Computed values

crystal; space group; theory; remark; highest zone-center phonon [cm⁻¹]
In4Te2SeS; R3m; PET-MAD-S 1.6+D3(BJ) (machine-learned potential); without LO-TO splitting; 249